Computed values

| Compound | Symmetry | System | Method | Remark | Surface energy [J/m²] |
|---|---|---|---|---|---|
| Be6NiZn | R-3m | (11-20) surface, 5.5 Å film | SG4 | doubtful: it includes the strain energy of another functional's geometry | 1.96 |